Calculations on the reaction SiClI* → SiCl* + I* on Si-terminated CoSi2(111) with rev-vdW-DF2 (remark: the saddle has no imaginary mode on a rigid slab) yield a TS Si···I distance (bond cleavage) of 3.36 Å, a Q_ads^TS (Bader, net) of -0.16 e and a ZPE correction to E_a,fwd of -0.02 eV. With ωB97M-V//PBE0-D3(BJ), we obtain for the gas-phase reaction cyclo[CHCHCHCHCHCHCHCH] → cyclo[CCHCHCCHCHCHCH] + H2 (remark: this method missed its lab check on main-group barriers) a ΔH‡ at 298 K for one step of 469.9 kJ/mol. With r2SCAN+rVV10, we obtain for a slab model of the monoclinic Hf0.5Zr0.5O2 (-111) surface (P21/c, free-standing, 6 cation layers) (plane-by-plane Hf/Zr ordering, uncovered surfaces) (remark: not checked against measurements) an ECoN in cation layer 1 from the surface (mean of both sides) of 5.8, an ECoN in cation layer 2 from the surface (mean of both sides) of 6.8 and an ECoN in cation layer 3 from the surface (mean of both sides) of 6.7. With DFT (r2SCAN), we obtain for phosphorus substituting for aluminum at the Σ9 (221)[1-10] symmetric tilt grain boundary in CsCl-type NiAl (X_Al substitutional at the GB, distance to GB plane 2.2 Å, one X atom per 0.74 nm²) (remark: not checked against measurements) a solute segregation energy, referenced to a substitutional site in bulk NiAl (negative values favour segregation) of -0.72 eV. Calculations on oxygen vacancy (V_O) in amorphous indium gallium zinc oxide with In:Ga:Zn = 10:1:1 (177-atom model no. 1) with HISS + transition-state theory with r2SCAN prefactors (remark: a learned potential made the glass; not checked against measurements) yield a log10 of the defect diffusion coefficient in cm²/s for charge state +2 at 100 °C of -21.1, a log10 of the defect diffusion coefficient in cm²/s for charge state +2 at 200 °C of -16.7, a log10 of the defect diffusion coefficient in cm²/s for charge state +2 at 300 °C of -13.8 and a log10 of the defect diffusion coefficient in cm²/s for charge state +2 at 400 °C of -11.9. With B2GP-PLYP-D3(BJ)//ωB97X-D3(BJ), we obtain for gaseous YCp2⁻ (singlet, anion of: bis(cyclopentadienyl)yttrium) a singlet–triplet splitting ΔE_ST (triplet minus singlet, no ZPE) of 0.12 eV. With transition-state theory on rev-vdW-DF2//r2SCAN+rVV10, we obtain for the reaction Mo(CO)6 → Mo(CO)5* + CO at a full inhibitor layer of 1,3-dimethylimidazol-2-ylidene (bound by IMe + H* → C5H9N2*; 0.7 per nm²) on a-SiO2 with an OH site density of 4.1 sites/nm² (surface cell area 1.45 nm², p = 10 Pa) (remark: not checked against measurements; an unconfirmed saddle; one patch of a glass that a learned potential made; the slab has a lower form; with estimated vibrations) a log10 of the net turnover frequency in s⁻¹ at 150 °C, neglecting competing reactions of -7.7, a log10 of the net turnover frequency in s⁻¹ at 250 °C, neglecting competing reactions of -6.3 and a log10 of the net turnover frequency in s⁻¹ at 350 °C, neglecting competing reactions of -5.2. With DFT (r2SCAN), we obtain for amorphous InGaZnO4 with one O atom replaced by N (charge 0, with N bonded to Ga at 1.85 Å, In at 2.10 Å, In at 2.14 Å, In at 2.52 Å) (remark: a learned potential made the glass) a q_Bader of that N of -1.24 e.